{"compound": "Zr2Nb", "space_group": "P4/nmm", "system": "neutral Zr-on-Nb antisite, 24-atom cell, Nb-rich", "method": "optB86b-vdW", "remark": "doubtful: it includes the strain energy of another functional's geometry", "formation energy E_f [eV]": 0.10}
{"compound": "BaSr₂S₃", "space_group": "P3̄m1", "system": "neutral V_Ba defect, 24-site supercell, all Δμ = 0 relative to the elemental phases", "method": "r²SCAN", "formation energy E_f [eV]": 7.96}